- gaseous Fe(dmbd)(CO)2, name: dicarbonyl(2,3-dimethylbutadiene)iron: binary-encounter-Bethe (BEB) theory on G0W0 levels//ωB97X-D3(BJ) (remark: not checked against measurements; a ground state's spin is unsure) k_ion (Maxwellian electrons, kBT = 2 eV) 1.1e-15 m³/s, k_ion (Maxwellian electrons, kBT = 3 eV) 6.4e-15 m³/s, k_ion (Maxwellian electrons, kBT = 5 eV) 3.6e-14 m³/s, k_ion (Maxwellian electrons, kBT = 10 eV) 1.8e-13 m³/s
- gaseous MoCl5(NMe3), name: pentachloro(trimethylamine)molybdenum: binary-encounter-Bethe (BEB) theory on G0W0 levels//ωB97X-D3(BJ) (remark: not checked against measurements) k_ion (Maxwellian electrons, kBT = 2 eV) 7.9e-16 m³/s, k_ion (Maxwellian electrons, kBT = 3 eV) 6.9e-15 m³/s, k_ion (Maxwellian electrons, kBT = 5 eV) 4.7e-14 m³/s, k_ion (Maxwellian electrons, kBT = 10 eV) 2.5e-13 m³/s